DFT results

[HSE06 hybrid DFT] C13H16N4OS (No. 2): calculated E_g = 3.1 eV
[HSE06 hybrid DFT] RaSrCrAmO6 (C2/c): calculated E_g = 1.9 eV
[HSE06 hybrid DFT] Br7Sc3Se (No. 156): calculated E_g = 3.4 eV
[HSE06 hybrid DFT] Cl6NaRbTe (No. 149): calculated E_g = 3.9 eV
[r2SCAN meta-GGA] BaN6Ti4 (No. 63): calculated E_g = 0.6 eV
[r2SCAN meta-GGA] VWRh2 (P4/mmm): calculated E_g = 0.0 eV
[r2SCAN meta-GGA] BaSn2F10 (C2/c): calculated E_g = 5.5 eV
[HSE06 hybrid DFT] C13H17BO3 (No. 2): calculated E_g = 4.2 eV
[r2SCAN meta-GGA] CuNi6W (No. 123): calculated E_g = 0.0 eV
[HSE06 hybrid DFT] CrCuS4Ti (No. 3): calculated E_g = 1.0 eV
[HSE06 hybrid DFT] Cl6CsLaTl2 (No. 146): calculated E_g = 5.1 eV
[r2SCAN meta-GGA] Au2PdSn2 (No. 15): calculated E_g = 0.0 eV